Task: estimate the PBE0-D3(BJ)/SMD//B3LYP-D4 result for the aqueous cleavage of the Si-O bond of Si(CH3)(OH)2-OSiH3 (a cluster model of a low-k organosilicate) by water (1 further explicit water, in pure water, direct path with no adduct) (remark: this method missed its lab check; the change with temperature is unreliable).
Answer: log10 of the Eyring rate per bond in s⁻¹ (80 °C, in pure water) -6.9 and log10 of the Eyring rate per bond in s⁻¹ (160 °C, in pure water) -4.8

Q: What does LC-ωPBE-D3(BJ)/SMD//B3LYP-D4 give for the aqueous cleavage of the Si-O bond of Si(OH)F2-OH by H2F3⁻ (3 further explicit waters, etchant at 1 mol/L, associative path) (remark: this method missed its lab check; the change with temperature is unreliable)?
A: The log10 of the Eyring rate per bond in s⁻¹ (80 °C, 1 mol/L of etchant) is 6.4.

Task: estimate the r2SCAN-D4/SMD//B3LYP-D4 result for the aqueous cleavage of the In-O bond of In(OH)2(H2O)-OSn(OH)3 (a cluster model of an oxide of In, Ga, Zn or Sn, such as IGZO or ITO) by H2O2 (keeping its O-O bond) (pathway with the entering group first bound to the metal, at 1 M etchant with 3 more explicit waters) (remark: this method missed its lab check; the change with temperature is unreliable; the metal has fewer neighbors than in many solids, so may react far more easily than its film; the metal may hold too few waters; ωB97M-V's barriers on metals are below measured ones; forms with a further bridge, which can be much lower, were left out).
Answer: log10 of the Eyring rate per bond in s⁻¹ (80 °C, 1 mol/L of etchant) 5.6

Task: estimate the r2SCAN-D4/SMD//B3LYP-D4 result for the HF₂⁻-mediated aqueous cleavage, with NH₄⁺, of the Si-Si bond of Si(OH)F-Si on a cage edge, in a ten-atom silicon cluster model capped with H mimicking a (100) face (associative route in 1 M pre-associated etchant with 3 extra explicit solvent waters) (remark: this method missed its lab check; the change with temperature is unreliable).
Answer: log10 of the Eyring rate per bond in s⁻¹ (80 °C, 1 mol/L of preassociated etchant) 4.6

Task: estimate the r2SCAN-D4/SMD//B3LYP-D4 result for aqueous Zr-O scission with HF as the etching species (Zr(OH)₃-OZr(OH)₃ cluster for ZrO₂) (pathway with the entering group first bound to the metal, at 1 M etchant with 4 more explicit waters) (remark: this method missed its lab check; the change with temperature is unreliable; the metal has fewer neighbors than in many solids, so may react far more easily than its film; the metal may hold too few waters; ωB97M-V's barriers on metals are below measured ones; forms with a further bridge, which can be much lower, were left out).
Answer: log10 of the Eyring rate per bond in s⁻¹ (80 °C, 1 mol/L of etchant) 5.9

Task: estimate the LC-ωPBE-D3(BJ)/SMD//B3LYP-D4 result for the aqueous cleavage of the Zr-N bond of ZrF3-NHZr(OH)3 (a cluster model of the oxidised surface of a nitride of Zr) by acid hydrolysis with H3O⁺ (3 further explicit waters, etchant at 1 mol/L, hydrolysis) (remark: this method missed its lab check; the change with temperature is unreliable; the metal has fewer neighbors than in many solids, so may react far more easily than its film; the metal may hold too few waters; ωB97M-V's barriers on metals are below measured ones; forms with a further bridge, which can be much lower, were left out).
Answer: log10 of the Eyring rate per bond in s⁻¹ (80 °C, 1 mol/L of etchant) 2.8 and log10 of the Eyring rate per bond in s⁻¹ (160 °C, 1 mol/L of etchant) 4.8

Task: estimate the LC-ωPBE-D3(BJ)/SMD//B3LYP-D4 result for the aqueous cleavage of the Si-Si bond of Si(OH)-Si across the dimer of a nine-atom cage cut from Si(100) and capped with H (a cluster model of silicon) by F⁻ (3 additional explicit water molecules, 1 M etchant, associative mechanism) (remark: this method missed its lab check; the change with temperature is unreliable).
Answer: log10 of the Eyring rate per bond in s⁻¹ (80 °C, 1 mol/L of etchant) 2.6

Q: What does PBE0-D3(BJ)/SMD//B3LYP-D4 give for aqueous Si-O scission with HF as the etching species (Si(OH)₃-OSi(OH)₃ cluster for SiO₂) (2 additional explicit water molecules, 1 M etchant, associative mechanism) (remark: this method missed its lab check; the change with temperature is unreliable)?
A: The log10 of the Eyring rate per bond in s⁻¹ (80 °C, 1 mol/L of etchant) is 2.7.